Simulation summary

Within PET-OMat-S (machine-learned potential), B₂PSb (space group R3m, No. 160) is found to have a volume of 15.0 Å³ per atom.